Compound; Symmetry; System; Functional; Remark; Result
H2Se adsorbed on bare α-Al2O3(0001); -; coverage 0.73 per nm², intact; r²SCAN+rVV10; at best metastable, as a reacted form is lower in r2SCAN+rVV10; "deformation energy of the surface 0.29 eV; deformation energy of the adsorbate 0.02 eV; interaction energy of the deformed adsorbate and surface -1.27 eV; nonlocal dispersion term of the adsorption energy -0.17 eV; zero-point energy change on adsorption 0.07 eV; highest harmonic wavenumber of the adsorbate 2408 cm-1"
hydroxylated α-cristobalite SiO2(101) (single silanols, 4.9 OH/nm²); -; "F atom (in F4H2NW; bonded to W; accepting 2 H bonds from O; one of 4 alike) of the adsorbed product of the step O-WF5* + NH3 → O-WF4(NH2)* + HF (earlier: WF6 binds at O-H and loses F as HF), at a coverage of 0.61/nm²"; r²SCAN ΔSCF on r²SCAN+rVV10 geometries; "its lab check passed, but had no case like this; the product may have lower forms"; core-level F 1s binding energy (from the vacuum level of the adsorbate-free surface, calibrated to one measured line) 691.35 eV
the gas-phase dissociative ionization e⁻ + SiCl3(O2CH) → SiCl3⁺ + O2CH + 2 e⁻; -; -; CCSD(T)//ωB97X-D3(BJ); not checked against measurements; thermochemical threshold energy at 0 K 13.04 eV
amorphous In-Ga-Zn oxide (In:Ga:Zn = 1:2:1); -; "Ga atom (neighbours O at 1.80, 1.81 and 1.83 Å; nearest metal In at 2.79 Å; 1.89 Å from the defect) with the most spin in its sphere at an O vacancy (charge +1; the missing O was bonded to 1 In, 1 Ga and 1 Zn; nearest metals Ga at 1.9 Å, In at 2.1 Å, Zn at 2.1 Å, Zn at 3.4 Å and Ga at 3.5 Å)"; HSE06 on r²SCAN geometries; "a learned potential made the glass; this form is never the stable one in HSE06"; "net s spin on the atom (in its PAW sphere) 0.045 electrons; net p spin on the atom (in its PAW sphere) 0.067 electrons; net d spin on the atom (in its PAW sphere) 0.014 electrons"
Al3Sc; Pm-3m; dissolved Ni, rich limits set by the pure elements or spontaneous vacancies, ignoring other compounds; optB86b-vdW on r²SCAN geometries; the same calculation in r2SCAN missed its lab check; "equilibrium activation energy of diffusion by Al vacancies, from its most stable site (Al-rich) 2.74 eV; equilibrium activation energy of diffusion by Al vacancies, from its most stable site (Sc-rich) 2.10 eV"
atomic Cl adsorbed on bare θ-TaN(0001), ending in Ta; -; surface coverage 1.12 /nm²; rev-vdW-DF2; the surface is metastable, as it has a lower form; shortest bond from adsorbate Cl to surface Ta 2.52 Å
amorphous Si3N4 with 4.3 NH2 and 4.3 NH per nm²; -; "bis(cyclopentadienyl)dihydridomolybdenum adsorbed on a full inhibitor layer of acetylacetone (enol) (bound by Hacac + NH2* → C5H7O2* + NH3; 3.4 per nm²), less one molecule per cell,, 1.16 nm² cell, gas at 10 Pa"; transition-state theory on optB88-vdW//r²SCAN+rVV10; "not checked against measurements; one patch of a glass that a learned potential made; the slab has a lower form; with estimated vibrations"; log10 of the equilibrium fractional coverage by the intact molecule, ignoring reactions (250 °C) -5.0
the gas-phase dissociation C6F14 → n-C4F9 + C2F5; -; parent molecule: perfluorohexane; B2GP-PLYP-D3(BJ)//ωB97X-D3(BJ); not checked against measurements; bond dissociation energy at 0 K 3.53 eV
C-type (bixbyite) In2O3(111) without adsorbates; -; "surface In atom (bonded to 5 O, and to Cl of the adsorbate; 1.0 Å below the adsorbate-free surface's top heavy atom; one of 2 alike) beside reacted SiMe3Cl (split into C3H9Si (on O) and Cl (on In)), at a coverage of 0.56/nm²"; HSE06 ΔSCF on r²SCAN+rVV10 geometries; "its lab check passed, but had no case like this; its calibration, in a metal, may not carry over; other products may be lower"; core-level In 3d5/2 binding energy (from the vacuum level of the adsorbate-free surface, calibrated to one measured line) 449.58 eV
gaseous BBr3(thf); -; name: tribromo(tetrahydrofuran)boron; PBE0-D3(BJ)//ωB97X-D3(BJ); not checked against measurements; "vertical ionization energy 8.96 eV; adiabatic ionization energy 8.68 eV; adiabatic electron affinity (the anion is in loosely held pieces) 0.51 eV; anion vertical detachment energy (the anion is in loosely held pieces) 2.14 eV"
C54-TiSi2; -; upper face (110), I along [1-10], single grain, diffuse surfaces (p = 0), lattice axes ordered a < b < c; r²SCAN + a Boltzmann size-effect model; "not checked against measurements; its bulk resistivity comes from a calculation that missed its lab check"; "thin-film resistivity at 295 K (5 nm thick) 22.8 μΩ cm; thin-film resistivity at 295 K (10 nm thick) 17.0 μΩ cm; thin-film resistivity at 295 K (20 nm thick) 13.9 μΩ cm"
Co substituting for Ni at the Σ5 (310)[001] symmetric tilt grain boundary in NiAl with the CsCl structure; -; 1 solute atom per 0.78 nm²; r²SCAN; "not checked against measurements; the host has moments that may be an artifact"; "Rice-Wang change in the work of separation per solute atom (negative if embrittling) (solute at its most stable site on either fracture surface) -0.04 eV; change in the work of separation per area (solute at its most stable site on either fracture surface) -0.01 J/m²; free-surface segregation energy from a substitutional site in bulk NiAl (negative if bound) (solute at its most stable site on either fracture surface) -0.07 eV"